Simulation summary

amorphous In-Ga-Zn oxide (In:Ga:Zn = 5:1:6), O atom (bonded to 2 In, 1 Ga and 1 Zn; 2.96 Å from the defect) at interstitial H (charge +1; as a hydroxyl; nearest metals Zn at 2.6 Å, Ga at 2.7 Å, Zn at 2.8 Å, Zn at 2.8 Å and In at 2.9 Å) by HSE06 on r2SCAN geometries (remark: such values missed their lab check; a learned potential made the glass) → ¹⁷O C_Q -1.09 MHz
amorphous InGaZnO_x (In/Ga/Zn molar ratio 2/1/2), O atom (bonded to 1 In and 2 Ga at 1.88 to 2.31 Å), defect-free, quenched sample 1 by r2SCAN with semicore states (remark: such values missed their lab check; a learned potential made the glass) → ¹⁷O C_Q 5.21 MHz
non-crystalline In-Ga oxide of metal composition In:Ga = 1:1, O atom (bonded to 1 In and 2 Ga; 1.61 Å from the defect) at interstitial H (charge -1; as a hydroxyl; nearest metals Ga at 2.4 Å, Ga at 2.5 Å, Ga at 2.5 Å, Ga at 2.8 Å and In at 2.9 Å) by r2SCAN (remark: such values missed their lab check; a learned potential made the glass; it may ionize in a larger cell; metals trap two of the electrons, and in HSE06 such forms are almost never as stable as charge +1; includes a lasting rearrangement of the glass) → ¹⁷O C_Q 4.02 MHz, ηQ 0.59
a-InGaZnO4 at a low density of 5.53 g/cm³, O atom (bonded to 3 In and 1 Ga; 3.99 Å from the defect) at interstitial H (charge +1; as a hydroxyl; nearest metals Ga at 2.3 Å, Ga at 2.3 Å, Zn at 2.5 Å, In at 2.9 Å and In at 3.0 Å) by LAK on r2SCAN geometries (remark: such values missed their lab check; a learned potential made the glass; includes a lasting rearrangement of the glass) → ¹⁷O C_Q -1.99 MHz
amorphous InGaZnO_x (In/Ga/Zn molar ratio 2/2/1), O atom (bonded to 1 In, 1 Ga and 2 Zn at 1.80 to 2.31 Å), defect-free, quenched sample 8 by HSE06 on r2SCAN geometries (remark: such values missed their lab check; a learned potential made the glass) → ¹⁷O C_Q -3.54 MHz
amorphous InGaZnO_x (In/Ga/Zn molar ratio 4/1/1), O atom (bonded to 3 In and 1 Zn at 1.94 to 2.28 Å), defect-free, quenched sample 3 by LAK on r2SCAN geometries (remark: such values missed their lab check; a learned potential made the glass) → ¹⁷O C_Q 3.36 MHz
amorphous InGaZnO_x (In/Ga/Zn molar ratio 1/3/2), O atom (bonded to 3 Ga; 2.75 Å from the defect) at an O vacancy holding two H (charge +2; as one H on metal and a hydroxyl; the missing O was bonded to 2 Ga and 1 Zn; nearest metals Ga at 1.7 Å, Zn at 1.9 Å, Ga at 2.5 Å, Ga at 3.1 Å and In at 3.5 Å) by LAK on r2SCAN geometries (remark: such values missed their lab check; a learned potential made the glass) → ¹⁷O C_Q 5.15 MHz
amorphous InGaZnO_x (In/Ga/Zn molar ratio 5/1/3), O atom (bonded to 2 Ga and 1 Zn at 1.82 to 2.01 Å), defect-free, quenched sample 3 by HSE06 on r2SCAN geometries (remark: such values missed their lab check; a learned potential made the glass) → ¹⁷O C_Q 4.60 MHz
non-crystalline Ga-Zn oxide of metal composition Ga:Zn = 5:1, O atom (bonded to 3 Ga at 1.81 to 1.93 Å), defect-free, quenched sample 1 by HSE06 on r2SCAN geometries (remark: such values missed their lab check; a learned potential made the glass) → ¹⁷O C_Q 6.02 MHz
amorphous In-Ga-Zn oxide (In:Ga:Zn = 3:2:1), O atom (bonded to 3 In and 1 Ga at 1.87 to 2.29 Å), defect-free, quenched sample 2 by r2SCAN (remark: such values missed their lab check; a learned potential made the glass) → ¹⁷O C_Q 2.26 MHz, ηQ 0.54
amorphous In-Ga-Zn oxide (In:Ga:Zn = 2:1:3), O atom (bonded to 2 In and 2 Zn; to 1 In and 3 Zn without the defect; 3.40 Å from the defect) at interstitial H (charge -1; as H on metal; nearest metals Zn at 1.6 Å, Zn at 1.9 Å, Zn at 2.1 Å, Zn at 2.3 Å and Zn at 3.0 Å) by HSE06 on r2SCAN geometries (remark: such values missed their lab check; a learned potential made the glass; usually not the lowest form at this charge) → ¹⁷O C_Q 1.96 MHz
amorphous InGaZnO_x (In/Ga/Zn molar ratio 4/2/3), O atom (bonded to 2 In and 1 Zn; 3.51 Å from the defect) at an O vacancy (charge 0; the missing O was bonded to 3 In and 1 Zn; nearest metals Zn at 1.8 Å, In at 2.1 Å, In at 2.6 Å, In at 2.7 Å and Ga at 3.1 Å) by LAK on r2SCAN geometries (remark: such values missed their lab check; a learned potential made the glass) → ¹⁷O C_Q 1.99 MHz
amorphous InGaZnO_x (In/Ga/Zn molar ratio 2/1/1), O atom (bonded to 1 In, 1 Ga and 1 Zn; 2.75 Å from the defect) at interstitial H (charge -1; as H on metal; nearest metals In at 1.8 Å, Ga at 2.6 Å, Zn at 2.7 Å, Zn at 2.7 Å and In at 2.7 Å) by r2SCAN (remark: such values missed their lab check; a learned potential made the glass; usually not the lowest form at this charge; includes a lasting rearrangement of the glass) → ¹⁷O C_Q 5.78 MHz, ηQ 0.55
amorphous InGaZnO_x (In/Ga/Zn molar ratio 3/1/1), O atom (bonded to 3 In at 2.06 to 2.19 Å), defect-free, quenched sample 2 by r2SCAN (remark: such values missed their lab check; a learned potential made the glass) → ¹⁷O C_Q 5.33 MHz, ηQ 0.80
amorphous In-Ga-Zn oxide (In:Ga:Zn = 1:1:2), O atom (bonded to 1 In, 1 Ga and 1 Zn; 2.53 Å from the defect) at an O vacancy (charge +2; the missing O was bonded to 1 In, 1 Ga and 2 Zn; nearest metals Zn at 2.4 Å, Zn at 2.4 Å, Ga at 2.6 Å, Zn at 3.3 Å and Ga at 3.4 Å) by HSE06 on r2SCAN geometries (remark: such values missed their lab check; a learned potential made the glass; includes a lasting rearrangement of the glass) → ¹⁷O C_Q 5.53 MHz
Ga2O3 with an amorphous structure, O atom (bonded to 3 Ga; 3.87 Å from the defect) at interstitial H (charge +1; as a hydroxyl; nearest metals Ga at 2.4 Å, Ga at 2.5 Å, Ga at 2.7 Å, Ga at 3.1 Å and Ga at 3.3 Å) by r2SCAN (remark: such values missed their lab check; a learned potential made the glass; includes a lasting rearrangement of the glass) → ¹⁷O C_Q 4.51 MHz, ηQ 0.48